W2Mo3N5 (space group P-6m2) / SCAN+rVV10 / electronic density of states near the Fermi level (within about 0.4 eV): 0.558 states/eV per atom
TaW2B4 (space group Immm), (010) surface, 8.0 Å film / PBEsol / WF: 5.0 eV
Sc4GaC2Sb (space group P-6m2), (11-20) surface, 5.0 Å film / vdW-DF3-opt2 (remark: doubtful: it includes the strain energy of another functional's geometry) / specific surface energy: 1.7 J m⁻²
CaScAu4, (110) film, about 10 Å thick, with Pd for the outermost Au / HISS / calculated energy band gap: 0.0 eV
ReFeP, (010)-oriented slab, thickness of about 8 Å, with substitution of the outermost Fe by Co / r²SCAN / WF: 5.0 eV
In₃Al₃P₂As₄ (space group P3m1), Ge_{P} (next to 4 Al), 1/6 substitution / PBEsol (remark: doubtful: the moment doesn't fit the electron count, so bands are partly filled on this k-mesh) / net spin magnetisation per cell: 0.512 μB / largest on-site spin moment: 0.056 μB
Cu₉Sn₂Sb (space group C2/m), Ag_{Cu} (site 1 of 4), 1/36 substitution / PET-OMat-S (machine-learned potential) / energy of substitution: 0.2 eV
ZnGaAlS₄ (space group I-4), Tl_{Zn}, 1/5 substitution / SCAN+rVV10 / calculated largest energy gap near the Fermi level: 1.472 eV / calculated gap between the highest occupied and lowest unoccupied levels: 0.349 eV
Sn₂Ge₈S₂TeSe₇ (space group Pm) / PBEsol / density ρ: 5.717 g cm⁻³ / average distance from each atom to its closest neighbor: 2.673 Å / lattice parameter along the a axis: 6.876 Å / b: 3.965 Å / c-axis lattice parameter: 16.79 Å / cell angle beta (conventional cell): 97.44 deg
Al₂BPAs₂ (space group P3m1), (11-20) surface plane, 9.4 Å thin film / PBEsol / specific surface energy: 0.4 J m⁻²
CuSbSe (space group P213) / LDA (remark: doubtful: it includes the strain energy of another functional's geometry) / enthalpy of formation: -0.1 eV atom⁻¹
Nb2VAu (space group P4/mmm) / r²SCAN+SOC / atomic volume: 17 A^3/atom
La₂GeI₂ (space group P-3m1), 2D sheet, 2 ML / r²SCAN+D3(BJ) / cleavage energy Ecl: 0.2 J m⁻²
CeHg (space group Pm-3m) / HSE06 / electronic density of states near the Fermi level (within about 0.2 eV): 0.709 states/eV per atom / DOS spin polarization near EF: 32.13 % / largest on-site spin moment: 1.271 μB
BaGa₂O₄ (space group Ama2), V_{Ba}⁰, 42-atom host supercell, chemical potentials taken from the elemental phases / PBEsol / ΔEf: 9.4 eV
Pt₂CuIn (space group I4/mmm), V_{Cu}⁰, 32-atom host supercell, chemical potentials taken from the elemental phases / SevenNet-l3i5 (machine-learned potential) / ΔEf: 0.5 eV
Ta₄NbPt (space group Amm2) / r²SCAN (remark: doubtful: the cell and its end members may not have kept one structure) / energy relative to the composition-weighted average of Nb₅Pt and Ta₅Pt in their Cmmm forms: -11.89 meV atom⁻¹
Ag₅Cu₂ (space group C2/m) / PBEsol / electronic density of states near the Fermi level (within about 0.4 eV): 0.286 states/eV per atom
La3Ir, (100) film, about 11 Å thick, with Ce for the outermost La / PBEsol / average distance from each atom to its closest neighbor: 2.781 Å / height difference Δz between the highest and lowest atoms: 9.818 Å / distance from a substituted site to the nearest host atom in the film: 2.527 Å
Rb₇Au₅O₂ (space group Immm), N_{O}, 1/4 substitution / MS-PBEl / net spin magnetisation per cell: 1 μB / largest on-site spin moment: 0.491 μB
Ba₂Mg₃Al (space group R-3m), Sn_{Al}, 1/4 substitution / SCAN (remark: doubtful: it includes the strain energy of another functional's geometry) / energy of substitution: -1.3 eV
Zr₂NbSe₆, As_{Se} (next to 1 Nb and 2 Zr) in a sheet, 1/18 substitution / MS0 / WF: 5.2 eV
CsTl₂NbTe₄ (space group I-42m), (001) surface plane, 9.0 Å thin film / r²SCAN / conduction band minimum below the vacuum level: 3.5 eV
Sc₆Al₂CN (space group Fm-3m) / HSE03 / electronic density of states near the Fermi level (within about 0.4 eV): 0.313 states/eV per atom
Cd₂Zn₃Se₂Te₃ (space group Cm) / DD-RSH-CAM / calculated largest energy gap near the Fermi level: 1.966 eV / calculated gap between the highest occupied and lowest unoccupied levels: 1.966 eV
Li2SeI6 (space group R-3), sheet, 3 layers / HISS+SOC / ionisation energy: 7.0 eV
Pt₄I₃Br₉ (space group P1) / r²SCAN / harmonic mean of the directional hole effective masses: 1.031 m_e / energy relative to the composition-weighted average of PtI₃ and PtBr₃ in their C2/c forms: -11.63 meV atom⁻¹
Nb₄W₃ (space group Cm), (010) surface plane, 4.8 Å thin film / HSE06 / calculated energy band gap: 0.0 eV
Mg₂Cd₃S₄Te (space group R3m) / HISS / electron effective mass: 0.22 m_e
1T-HfS₂, Ir_{Hf}, 1/9 substitution / HSE06 (remark: doubtful: it includes the strain energy of another functional's geometry) / energy of substitution: 5.4 eV
AuAsTe (space group C2/m), (100) surface plane, 5.7 Å thin film / PBEsol / conduction band minimum below the vacuum level: 4.1 eV
VSe₂H, 2D sheet / r²SCAN / ionisation energy: 6.1 eV